At the DFT (r2SCAN) level, CrCuTe4 (P2/m) (+3% biaxial strain in the (100) plane) (remark: without LO-TO splitting) shows a top zone-centre optical mode of 221 1/cm.
At the DFT (r2SCAN) level, rhombohedral AgSiP (R3m, No. 160) (remark: without LO-TO splitting) shows a top zone-centre optical mode of 528 1/cm.
At the DFT-PBEsol level, rhombohedral V2HfC2 (R-3m, No. 166) (remark: without LO-TO splitting) shows a top zone-centre optical mode of 638 1/cm.
According to DFT-PBEsol, monoclinic SnGa2Te4 (C2/m, No. 12) (fixed Ga2GeTe4 cell) (remark: without LO-TO splitting) has a top zone-centre optical mode of 196 1/cm.
According to DFT-PBEsol, In5NP2As2 (R3m) (at 1 GPa) (remark: without LO-TO splitting) has a top zone-centre optical mode of 500 1/cm.
At the SevenNet-l3i5 (machine-learned potential) level, orthorhombic ReBaN3 (Cmcm, No. 63) (remark: without LO-TO splitting) shows a top zone-centre optical mode of 1032 1/cm.
According to SevenNet-l3i5+D3(BJ) (machine-learned potential), tetragonal SnSi3O8 (P-4, No. 81) (remark: without LO-TO splitting) has a top zone-centre optical mode of 1078 1/cm.
According to hybrid DFT (HSE06), Sc2N (P-3m1) (remark: without LO-TO splitting) has a top zone-centre optical mode of 454 1/cm.
According to DFT-PBEsol, trigonal NbHfVC3 (P-3m1, No. 164) (remark: without LO-TO splitting) has a top zone-centre optical mode of 705 1/cm.
At the DFT (r2SCAN) level, rhombohedral Al3ScInN5 (R3m, No. 160) (remark: without LO-TO splitting) shows a top zone-centre optical mode of 830 1/cm.
At the hybrid DFT (HSE06) level, orthorhombic Al3PdTaTi (Amm2, No. 38) (remark: without LO-TO splitting) shows a top zone-centre optical mode of 360 1/cm.
According to PET-OMAD-S (machine-learned potential), monoclinic Cu2Y2Zn2As3P (Cm, No. 8) ((001) in-plane biaxial strain of +2%) (remark: without LO-TO splitting) has a top zone-centre optical mode of 289 1/cm.
According to DFT (r2SCAN), Sr3In4 (Immm) (remark: without LO-TO splitting) has a top zone-centre optical mode of 164 1/cm.
According to DFT-PBEsol, tetragonal Sn2InAg (P4/mmm, No. 123) ([100]–[001] shear strain: +4.5%) (remark: without LO-TO splitting) has a top zone-centre optical mode of 116 1/cm.
According to MACE-MPA-0 (machine-learned potential), tetragonal ScYOSe2 (P4/nmm, No. 129) (remark: without LO-TO splitting) has a top zone-centre optical mode of 509 1/cm.
According to DFT-PBEsol, hexagonal SnInSb (P6_3mc, No. 186) (+1.2% [0001] uniaxial strain) (remark: without LO-TO splitting) has a top zone-centre optical mode of 134 1/cm.
According to hybrid DFT (HSE06), tetragonal ZnNi2Ge (P4/mmm, No. 123) (remark: without LO-TO splitting) has a top zone-centre optical mode of 249 1/cm.
At the DFT-PBEsol level, tetragonal GaRhCa (P4/nmm, No. 129) (remark: without LO-TO splitting) shows a top zone-centre optical mode of 243 1/cm.
At the DFT-PBEsol level, orthorhombic PdFrSe2 (Cmcm, No. 63) (remark: without LO-TO splitting) shows a top zone-centre optical mode of 273 1/cm.
At the SevenNet-l3i5 (machine-learned potential) level, CdHg4SeTe4 (R3m) (+4.5% biaxial strain in the (11-20) plane, other dimensions held) (remark: without LO-TO splitting) shows a top zone-centre optical mode of 147 1/cm.
According to DFT (LDA), orthorhombic Sn2CdPbSe4 (Pmmm, No. 47) ([100]–[010] shear strain: +3.38%) (remark: without LO-TO splitting) has a top zone-centre optical mode of 148 1/cm.
According to PET-OMat-S (machine-learned potential), orthorhombic WSnCu6Se4S4 (Imm2, No. 44) ((010)-plane biaxial strain: +2.4%, cell clamped out of plane) (remark: without LO-TO splitting) has a top zone-centre optical mode of 406 1/cm.
According to PET-OMat-S (machine-learned potential), tetragonal Pt8Ta (I4/mmm, No. 139) (+1.6% [100] uniaxial strain) (remark: without LO-TO splitting) has a top zone-centre optical mode of 170 1/cm.
According to hybrid DFT (HSE06), monoclinic AuTa5 (C2/m, No. 12) (remark: without LO-TO splitting) has a top zone-centre optical mode of 185 1/cm.